DFT results

* AlBe2 in Fd-3m, no. 227, spin-orbit: if heavy: r²SCAN with the coupling to phonons r2SCAN electronic specific heat coefficient γ, including any spin-orbit correction 3.14 mJ/(mol K²)
* Be5Ni3 in Im-3m, no. 229, spin-orbit: if heavy: r²SCAN with the coupling to phonons r2SCAN electronic specific heat coefficient γ, including any spin-orbit correction 9.95 mJ/(mol K²)
* Ag2Cs3 in C2/m, no. 12, spin-orbit: if heavy: r²SCAN with the coupling to phonons r2SCAN electronic specific heat coefficient γ, including any spin-orbit correction 9.01 mJ/(mol K²)
* Al3B8 in Fmmm, no. 69, spin-orbit: if heavy: r²SCAN with the coupling to phonons r2SCAN electronic specific heat coefficient γ, including any spin-orbit correction 6.50 mJ/(mol K²)
* Ti8N7 in Fm-3m, spin-orbit: if heavy: r²SCAN with the coupling to phonons r2SCAN electronic specific heat coefficient γ, including any spin-orbit correction 49.13 mJ/(mol K²)
* Al3Si in Pm-3m, no. 221, spin-orbit: if heavy: r²SCAN with the coupling to phonons r2SCAN electronic specific heat coefficient γ, including any spin-orbit correction 6.55 mJ/(mol K²)
* CrB-type YGe in Cmcm, spin-orbit: if heavy: r²SCAN with the coupling to phonons r2SCAN electronic specific heat coefficient γ, including any spin-orbit correction 2.73 mJ/(mol K²)
* Cd4InO5 in I4/m, no. 87, spin-orbit: if heavy: r²SCAN with the coupling to phonons r2SCAN electronic specific heat coefficient γ, including any spin-orbit correction 2.36 mJ/(mol K²)
* BNb2Ti in Pmmn, no. 59, spin-orbit: if heavy: r²SCAN with the coupling to phonons r2SCAN electronic specific heat coefficient γ, including any spin-orbit correction 17.49 mJ/(mol K²)
* Be2Pd in P63/mmc, no. 194, spin-orbit: if heavy: r²SCAN with the coupling to phonons r2SCAN electronic specific heat coefficient γ, including any spin-orbit correction 2.61 mJ/(mol K²)
* Ni3Sn4 in C2/m, no. 12: Eliashberg theory (on r²SCAN's linear response, with PBEsol's spin-orbit correction) r2SCAN electronic specific heat coefficient γ, including any spin-orbit correction 7.90 mJ/(mol K²), r2SCAN superconducting critical temperature from the anisotropic Eliashberg equations with any spin–orbit coupling (SOC) correction applied 0.0 K, total EPC strength 0.27, isotropic Eliashberg T_c (r2SCAN, SOC-corrected where applicable) 0.0 K, λ × mean-squared phonon energy from r2SCAN (SOC correction included, if any) 72 meV², logarithmically averaged phonon energy ħω_log 14.3 meV
* N3Sc3Zr in Cm, no. 8, spin-orbit: if heavy: r²SCAN with the coupling to phonons r2SCAN electronic specific heat coefficient γ, including any spin-orbit correction 7.07 mJ/(mol K²)
* HgZn2Zr2 in P4/mbm, no. 127: Eliashberg theory (on r²SCAN's linear response, with PBEsol's spin-orbit correction) r2SCAN electronic specific heat coefficient γ, including any spin-orbit correction 4.02 mJ/(mol K²), r2SCAN superconducting critical temperature from the anisotropic Eliashberg equations with any spin–orbit coupling (SOC) correction applied 0.0 K, total EPC strength 0.22, T_c (isotropic Migdal–Eliashberg) 0.0 K, λ × mean-squared phonon energy from r2SCAN (SOC correction included, if any) 50 meV², ω_log (r2SCAN, with any SOC correction) 10.7 meV
* C3SiV4 in P63/mmc, no. 194: r²SCAN with the coupling to phonons r2SCAN electronic specific heat coefficient γ, including any spin-orbit correction 24.57 mJ/(mol K²)